Computed values

Q: What does the RPA on a second structure type (on r²SCAN's orbitals) give for fluorite-type AuGa₂?
A: The random phase approximation (RPA) energy difference, rutile type minus this structure is 189 meV atom⁻¹ and the unsigned energy difference vs. the rutile (C4) structure type within the RPA is 189 meV atom⁻¹.